compound; space group; system; method; result
triclinic Ba5Bi2P; No. 2; Sb substitutional on Bi, 1 in 8; r2SCAN; "lattice constant a 8.122 Å; lattice constant b 9.273 Å; lattice constant c 10.34 Å; mean distance from the doped site to its 8 nearest neighbours 3.668 Å; change in volume per atom -0.412 %"
TiRu2Ge; Fm-3m; (110) surface, 10.6 Å film; r2SCAN; work function 4.34 eV